Simulation summary

single W adatom on a free-standing pristine 1T-PtS2 monolayer, relaxed adsorption geometry by r²SCAN+rVV10 (remark: this method missed its lab check) -> distance of the atom from the monolayer mid-plane 0.52 angstrom
α-quartz SiO2 (P3221), Al on Si's site next to interstitial H, charge -1, spin 1/2, about C1 symmetry, nucleus: O with 2 Si at 1.60 to 1.63 Å, 2.41 Å from the atom with the most spin by DD-PBE0 on HSE06 geometries (remark: this charge is never the stable one) -> ¹⁷O A_iso -14.3 MHz, electron–nuclear dipolar coupling constant T for ¹⁷O (A∥ = A_iso + 2T) -3.90 MHz, ¹⁷O quadrupolar coupling constant CQ -5.54 MHz, atomic spin population (Voronoi partitioning) 0.021 electrons
a 6-atom Ag cluster on Si(111), with one CH3 on each top Si atom, lowest flat-lying form by r²SCAN+rVV10 -> d_min(Ag-Ag) in the cluster 2.65 angstrom, minimum distance to surface H atoms 2.77 angstrom, Σq_Bader over the cluster atoms 0.06 e, μ_spin(cluster), Hirshfeld 0.0 μB, energy to detach the cluster from the support with its shape held frozen (positive if bound) 0.93 eV
monoclinic HfO2, point defect B_Hf, charge 0, C1 symmetry, local vibrational mode: the 2nd highest of 3 by r2SCAN (remark: its lab check passed, but had no case like this) -> wave number within the harmonic approximation 1140 1/cm, harmonic vibrational frequency with the defect's ¹¹B replaced by ¹⁰B 1178 1/cm